{"compound": "ZrFe3Ge2(10-13) surface", "space_group": "P63/mmc, #194", "method": "r2SCAN", "surface energy σ [J/m2]": 1.74}
{"compound": "La6CoHg2", "space_group": "Amm2", "system": "(051) surface, no spin", "method": "r2SCAN", "surface energy σ [J/m2]": 0.81}
{"compound": "γ-Sr2GeSe4(001) surface", "method": "r²SCAN+rVV10", "surface energy σ [J/m2]": 0.54}
{"compound": "LaMg2P2", "space_group": "P-3m1", "system": "(0001) surface", "method": "PBEsol", "surface energy σ [J/m2]": 0.78}
{"compound": "Ti2C(111) surface", "space_group": "Fd-3m, #227", "method": "r2SCAN", "surface energy σ [J/m2]": 2.46}
{"compound": "HfMnCo4(311) surface", "space_group": "F-43m, #216", "method": "r2SCAN", "surface energy σ [J/m2]": 2.51}
{"compound": "Hf2ZrPb(001) surface", "space_group": "Cmcm, #63", "method": "r2SCAN", "surface energy σ [J/m2]": 1.51}
{"compound": "Sc5Ga3(110) surface", "space_group": "C2/m, #12", "method": "r2SCAN", "surface energy σ [J/m2]": 1.45}
{"compound": "Ti3GaC(010) surface", "space_group": "Cmcm, #63", "method": "r2SCAN", "surface energy σ [J/m2]": 2.17}
{"compound": "Ge2AsTe6(010) surface", "space_group": "C2/c, #15", "method": "r²SCAN+rVV10", "surface energy σ [J/m2]": 0.34}
{"compound": "Y3AlS6", "space_group": "Cmc21", "system": "(110) surface", "method": "r2SCAN", "surface energy σ [J/m2]": 0.62}
{"compound": "Ca2BeSi2O7", "space_group": "P-421m", "system": "(101) surface", "method": "r2SCAN", "surface energy σ [J/m2]": 1.12}
{"compound": "Ba4Bi2O", "space_group": "I4mm", "system": "(110) surface", "method": "r²SCAN+rVV10", "surface energy σ [J/m2]": 0.58}
{"compound": "CuHg2BSe4(102) surface", "space_group": "I-4, #82", "method": "r²SCAN+rVV10", "surface energy σ [J/m2]": 0.39}
{"compound": "AgZn2InPo4(101) surface", "space_group": "I-42m, #121", "method": "r2SCAN", "surface energy σ [J/m2]": 0.29}
{"compound": "SrCaTl", "space_group": "Pnma", "system": "(101) surface", "method": "PBEsol", "surface energy σ [J/m2]": 0.58}
{"compound": "Au3InBi2(100) surface", "space_group": "Cmcm, #63", "method": "r²SCAN+rVV10", "surface energy σ [J/m2]": 0.67}
{"compound": "Ag3GeTe4", "space_group": "I-42m", "system": "(116) surface", "method": "r²SCAN+rVV10", "surface energy σ [J/m2]": 0.43}
{"compound": "Ca2Ni7P4(103) surface", "space_group": "Pmn21, #31", "system": "no spin", "method": "r2SCAN", "surface energy σ [J/m2]": 1.33}
{"compound": "MnFeAl(21-30) surface", "space_group": "P63/mmc, #194", "method": "r2SCAN", "remark": "perhaps lowered by a distortion", "surface energy σ [J/m2]": 2.05}
{"compound": "CaYCuAs2(21-30) surface", "space_group": "P63mc, #186", "method": "r2SCAN", "surface energy σ [J/m2]": 1.11}
{"compound": "Mg2Ni2Sn(001) surface", "space_group": "Immm, #71", "system": "no spin", "method": "r²SCAN+rVV10", "surface energy σ [J/m2]": 1.12}
{"compound": "Fe3InSn2(10-10) surface", "space_group": "P6/mmm, #191", "method": "r2SCAN", "surface energy σ [J/m2]": 1.19}
{"compound": "Y5MgTe4(110) surface", "space_group": "I4/m, #87", "method": "r²SCAN+rVV10", "surface energy σ [J/m2]": 0.79}
{"compound": "SbTe3", "space_group": "P4/mmm", "system": "(110) surface", "method": "r²SCAN+rVV10", "surface energy σ [J/m2]": 0.28}
{"compound": "Ca2BiF(131) surface", "space_group": "Cmcm, #63", "method": "r2SCAN", "surface energy σ [J/m2]": 0.58}
{"compound": "phenacite (Be2SiO4)", "system": "(0001) surface", "method": "r2SCAN", "surface energy σ [J/m2]": 1.44}
{"compound": "Ga3AlP4(001) surface", "space_group": "I-42m, #121", "method": "r2SCAN", "surface energy σ [J/m2]": 1.24}
{"compound": "Ag2TiIn(111) surface", "space_group": "Fm-3m, #225", "method": "r2SCAN", "surface energy σ [J/m2]": 1.28}
{"compound": "RbSbBrF3(-111) surface", "space_group": "P-1, #2", "method": "r²SCAN+rVV10", "surface energy σ [J/m2]": 0.28}
{"compound": "c-In2O3(111) surface", "method": "r²SCAN+rVV10", "surface energy σ [J/m2]": 1.20}
{"compound": "RhCu2Ga7(112) surface", "space_group": "P4/mnc, #128", "method": "r2SCAN", "surface energy σ [J/m2]": 0.85}